Calculated properties

optB88-vdW//rev-vdW-DF2 gives the reaction MoCp2Cl2* → Mo(cyclo[CCHCHCHCH])CpCl2* + H* on Mo(110) precovered with 11.4 O per nm² (A = 1.75 nm²) (remark: the same calculation in rev-vdW-DF2 missed its lab check on clean surfaces' barriers; the layer has a lower arrangement that the search missed; the layer rearranges into a higher form than its reference, and a lower one may exist; any barrier to entering the layer is left out) a transition-state energy relative to the gas-phase reactant of -1.31 eV.
RPBE//rev-vdW-DF2 predicts that the reaction Ru(cymene)(tmm)* → Ru(cymene)* + tmm* on Ru(0001) precovered with 3.8 NH per nm² (1.59 nm² cell, cymene: p-cymene, tmm: trimethylenemethane) (remark: the path may rise further; only an estimate, as no saddle converged) has a transition-state energy relative to the gas-phase reactant of 2.88 eV.
rev-vdW-DF2 predicts that CH3CH2I(ads) → CH3CHI(ads) + H(ads) on Rh(111) at a F precoverage of 9.9 nm⁻² (A = 1.01 nm²) (remark: this method missed its lab check on clean surfaces' barriers; any barrier to entering the layer is left out) has a transition-state energy relative to the gas-phase reactant of -0.88 eV.
rev-vdW-DF2 predicts that the reaction SiH2I2* → SiHI2* + H* on Si-terminated NbSi2(10-12) precovered with 16.3 F per nm² (1.53 nm² cell) (remark: this method missed its lab check on clean surfaces' barriers; the layer has a lower arrangement that the search missed; the surface itself rearranges; the layer rearranges into a higher form than its reference, and a lower one may exist; may include a further rebuilding of the surface; only an estimate, as no saddle converged) has a transition-state energy relative to the gas-phase reactant of 1.73 eV.
RPBE//rev-vdW-DF2 gives the reaction Sc(Me-amd)3* → Sc(Me-amd)2* + Me-amd* on Al/Sc-terminated Al3Sc(111) precovered with 2.5 CH3CH(CH2)CH3 per nm² (2.03 nm² cell, Me-amd: N,N'-dimethylacetamidinate) a transition-state energy relative to the gas-phase reactant of 3.51 eV and a transition-state energy relative to that on the clean surface, both referenced to the gas phase of 3.13 eV.
r2SCAN+rVV10//rev-vdW-DF2 gives the elementary step Al(CH3CH(CH2)CH3)2(EtCp)(ads) → Al(CH3CH(CH2)CH3)2(ads) + EtCp(ads) on Ni2Al3(10-11) (Al termination) (remark: the same calculation in rev-vdW-DF2 missed its lab check) a transition-state energy relative to the gas-phase reactant of -2.02 eV.
rev-vdW-DF2 gives the reaction AlH3(N(CH3)3)* → AlH3* + N(CH3)3* on Al/Cu-terminated θ-CuAl2(101) (remark: this method missed its lab check; the barrier may be far too high, as the path may not begin at the reactant's lowest pose; it probably has a faster way to split) a transition-state energy relative to the gas-phase reactant of -0.53 eV.
RPBE//rev-vdW-DF2 gives the N(CH3)2 ligand dissociation Ti(N(CH3)2)4* → Ti(N(CH3)2)3* + N(CH3)2* on the Si-terminated (111) surface of C54 TiSi2 at an H precoverage of 13.2 nm⁻² (A = 1.82 nm²) (remark: the layer has a lower arrangement that the search missed; the surface itself rearranges; counts from the reactant's rearranged layer; the top may be too high, as its layer is in a higher form than the reactant's; the search may have missed a lower arrangement of the layer; may include a further rebuilding of the surface; any barrier to entering the layer is left out) a transition-state energy relative to the gas-phase reactant of 2.71 eV.
r2SCAN+rVV10//rev-vdW-DF2 gives the reaction Si2H6* → 2 SiH3* on Si-terminated tetragonal MoSi2(112) precovered with 5.6 I per nm² (1.24 nm² cell) (remark: the same calculation in rev-vdW-DF2 missed its lab check on clean surfaces' barriers; the barrier may be far too high, as the path may not begin at the reactant's lowest pose; the surface itself rearranges; the layer rearranges into a higher form than its reference, and a lower one may exist; the search may have missed a lower arrangement of the layer) a transition-state energy relative to the gas-phase reactant of 1.45 eV and a transition-state energy relative to that on the clean surface, both referenced to the gas phase of 1.30 eV.
optB88-vdW//rev-vdW-DF2 predicts that SiH3OC(CH3)(CHC(CH3)(O))(a) → SiH2OC(CH3)(CHC(CH3)(O))(a) + H(a) over NiSi(010) (Ni/Si-terminated, axes b < a < c) (remark: the same calculation in rev-vdW-DF2 missed its lab check; the barrier may be too low, as DFT didn't follow the whole path) has a transition-state energy relative to the gas-phase reactant of -2.77 eV.
RPBE//rev-vdW-DF2 gives SiH3N(CH3)2(ads) → N(CH3)2(ads) + SiH3(ads) on Mo3Si(110) (Si termination, Br precoverage 7.4 nm⁻²) (A = 1.35 nm²) a transition-state energy relative to the gas-phase reactant of 4.91 eV.
optB88-vdW//rev-vdW-DF2 predicts that Co(CO)3(NO)* → Co(CO)3* + NO* on the (100) face of CoSi, Co/Si-terminated, with 4.3 I nm⁻² preadsorbed (A = 1.17 nm²) (remark: the same calculation in rev-vdW-DF2 missed its lab check on clean surfaces' barriers; any barrier to entering the layer is left out) has a transition-state energy relative to the gas-phase reactant of -1.26 eV.